Co3MnTi2 (P-3m1, trigonal) was studied in r2SCAN, where its Ti 3d partial density of states at the Fermi level per eV per Ti atom equals 0.42, its Mn 3d partial density of states at the Fermi level per eV per Mn atom equals 0.19 and its Co 3d partial density of states at the Fermi level per eV per Co atom equals 0.11.